Simulation summary

monoclinic molybdenum telluride MoTe2 [P21/m, no. 11], point defect In_Mo (site 1 of 2), dopant: In, 25% by LDA → density of states within about 0.4 eV of the Fermi level 0.503 states/eV per atom
trigonal CGe2Si [P3m1, no. 156], point defect Mg_Si, 1 of 9 replaced by PW91 → density of states within about 0.4 eV of the Fermi level 0.175 states/eV per atom
hexagonal LaPt5 intermetallic [P6/mmm, no. 191], point defect Cu_Pt (6-fold site), dopant: Cu, 10% by PBEsol → density of states within about 0.4 eV of the Fermi level 0.679 states/eV per atom
tetragonal strontium tin bismuth phosphide Sr2SnBiP2 [P4mm, no. 99] by revPBE → density of states within about 0.4 eV of the Fermi level 0.297 states/eV per atom
cubic MnFePd6 intermetallic [Fm-3m, no. 225], point defect Pd_Mn^0, 32-atom supercell by rVV10 → density of states within about 0.4 eV of the Fermi level 0.983 states/eV per atom, spin polarisation near the Fermi level -31.27 %, net spin moment of the cell 32.89 μB, largest spin moment on one atom 3.889 μB
trigonal ordered Ge0.25Si1.75C [P3m1, no. 156], point defect Ge_Si^0 (site 3 of 7), 36-atom supercell by rev-vdW-DF2 → density of states within about 0.4 eV of the Fermi level 0.191 states/eV per atom
tetragonal scandium gallium aluminum phosphide ScGaAl2P4 [P4/mmm, no. 123], point defect V_Ga^0, biaxial ε_∥ = +3% on (001), 32 atoms/cell by vdW-DF-cx → density of states within about 0.4 eV of the Fermi level 0.379 states/eV per atom
tetragonal calcium nitride CaN2 [I4/mmm, no. 139], point defect C_N, 1 of 16 replaced by r²SCAN → density of states within about 0.4 eV of the Fermi level 0.435 states/eV per atom
rutile O2Ru by optB88-vdW → density of states within about 0.4 eV of the Fermi level 0.624 states/eV per atom
Si2CGe [R3m], B substituting for C, 1 in 16 by LDA → density of states within about 0.4 eV of the Fermi level 0.209 states/eV per atom
trigonal hafnium zirconium titanium nitride HfZr3Ti2N6 [P-3m1, no. 164] by LAK → density of states within about 0.4 eV of the Fermi level 0.333 states/eV per atom
trigonal PtSSe [P3m1, no. 156] by PBEsol (remark: doubtful) → density of states within about 0.4 eV of the Fermi level 0.197 states/eV per atom